Computed values

1. RbNaGe2As2 (space group P3m1): r2SCAN with spin–orbit coupling SOC-induced valence-band spin splitting 54 meV, spin splitting of the conduction band 4 meV
2. Au1 Ni4 Ta1 (space group F-43m, #216): r2SCAN unscreened free-carrier plasma energy ħω_p 2.89 eV, energy of the lowest plasmon mode 10.34 eV, negative of the ratio of the real to the imaginary part of the permittivity at 633 nm 0.40, solar energy absorption of an opaque layer 37 %, fraction of daylight transmitted by a 10-nm-thick film 24 %, ⟨ε2^inter⟩ (800–2500 nm) 65
3. Al1 Bi3 Te6 (space group Cmc21, #36): r2SCAN+rVV10 volume per atom 34 Å³/atom
4. Ca1 Ga4 Pt2 Y1 (space group Amm2, #38): r2SCAN ⟨ε2^inter⟩ (800–2500 nm) 25
5. Au1 Ba1 Cu5 P2 (space group P4/mmm, #123): r2SCAN unscreened free-carrier plasma energy ħω_p 4.18 eV, unscreened plasma energy (minimum over polarisation directions) 3.57 eV, energy of the lowest plasmon mode 12.36 eV, solar energy absorption of an opaque layer 50 %, fraction of daylight transmitted by a 10-nm-thick film 34 %, spectral extent of optical hyperbolicity 0.00 eV
6. Br2 Ce1 La1 O2 (space group P4mm, #99): HSE06 computed minimum direct band gap 3.54 eV
7. C7H10N2O2 (space group P-1): HSE06 computed bandgap energy 4.5 eV
8. Ag2 Ba1 Ga3 (space group Cmcm, #63): r2SCAN spectral extent of optical hyperbolicity 0.00 eV, ⟨ε2^inter⟩ (800–2500 nm) 39
9. Au1 Rh3 Sc4 (space group P4/mmm, #123): r2SCAN mean atoms-in-molecules (AIM) charge on Sc 1.59 e, mean atoms-in-molecules (AIM) charge on Rh -1.64 e, mean atoms-in-molecules (AIM) charge on Au -1.44 e
10. CsAgPdCl6 (space group P312): r2SCAN+rVV10 conduction-band density-of-states effective mass 8.0 mₑ, NC (300 K) 5.7e+20 cm^-3, energy distance from the lowest conduction band to the next 0.04 eV, valence-band hole effective mass 24 mₑ, hole DOS effective mass 20 mₑ, VB effective density of states at 300 K 2.2e+21 cm^-3
11. C1 Ce1 Si2 W2 (space group P4/mmm, #123): r2SCAN tungsten electric field gradient (Vzz) 39.3 ×10²¹ V/m², W-site field-gradient asymmetry parameter 0.78, silicon electric field gradient (Vzz) 1.31 ×10²¹ V/m², Si-site field-gradient asymmetry parameter 0.00, carbon electric field gradient (Vzz) 2.51 ×10²¹ V/m², C-site field-gradient asymmetry parameter 0.00
12. SrYb2SbBr3 (space group P4/mmm): r2SCAN+rVV10 energy separation between the two highest valence bands 0.00 eV
13. BiScO3 (space group Pcca): r2SCAN electron m* (∥ a) 0.45 mₑ, effective mass of electrons along the crystallographic b axis 0.45 mₑ, effective mass of electrons along the crystallographic c axis 0.48 mₑ
14. Ca1 Ge1 Rh2 Si1 (space group P4/nmm, #129): r2SCAN partial DOS of Ca 3d states at EF per eV and Ca atom 0.34, partial DOS of Rh 4d states at EF per eV and Rh atom 0.35, partial DOS of Ge 4s states at EF per eV and Ge atom 0.040, partial DOS of Ge 4p states at EF per eV and Ge atom 0.45, partial DOS of Si 3p states at EF per eV and Si atom 0.29
15. Y8PtTe4S3 (space group R-3m): r2SCAN+rVV10 imaginary part of the interband dielectric function at 3 eV 4.9, imaginary part of the interband dielectric function at 5 eV 8.3
16. Ag3 Br1 Cl3 (space group P21/m, #11): r2SCAN+rVV10 computed bandgap energy 0.0 eV
17. Al2 La5 Rh3 (space group I213, #199): r2SCAN K0 68 GPa
18. Mo1 Sn4 Zn1 (space group I4/mcm, #140): r2SCAN E_form 0.1 eV/atom
19. As2 Pt1 S3 Y6 (space group C2/m, #12): r2SCAN CIELAB lightness 56, CIE a* 3, CIELAB b* -2, CIELAB chroma 4
20. B1 Mo1 Ti1 (space group Cmcm, #63): r2SCAN unscreened free-carrier plasma energy ħω_p 5.08 eV, unscreened plasma energy (minimum over polarisation directions) 3.14 eV, energy of the lowest plasmon mode 10.12 eV, solar energy absorption of an opaque layer 41 %, fraction of daylight transmitted by a 10-nm-thick film 17 %, spectral extent of optical hyperbolicity 0.00 eV
21. Ga2 In1 Pd9 (space group P4/mmm, #123): r2SCAN indium electric field gradient (Vzz) 0.89 ×10²¹ V/m², In-site field-gradient asymmetry parameter 0.00, unsigned quadrupole coupling constant (QCC) of In 16.7 MHz, highest pure quadrupole resonance frequency of indium 2.78 MHz, gallium electric field gradient (Vzz) -0.25 ×10²¹ V/m², Ga-site field-gradient asymmetry parameter 0.00
22. RbSe2IO8 (space group C2/m): r2SCAN conduction-band density-of-states effective mass 2.6 mₑ, NC (300 K) 1.1e+20 cm^-3, energy distance from the lowest conduction band to the next 1.20 eV, valence-band hole effective mass 6.3 mₑ, hole DOS effective mass 13 mₑ, VB effective density of states at 300 K 1.1e+21 cm^-3
23. Ca2LaCu6 (space group P6/mmm): r2SCAN imaginary part of the interband dielectric function at 3 eV 8.4, imaginary part of the interband dielectric function at 5 eV 3.7
24. Ag5 Hf3 (space group P4/mmm, #123): r2SCAN volume per atom 19 Å³/atom